Computed values

Compound, Symmetry, Method, Remark, Density of states within about 0.4 eV of the Fermi level [states/eV per atom]
Mg₄Au₄GaHg₃, P4̄3m, TM, doubtful, 0.424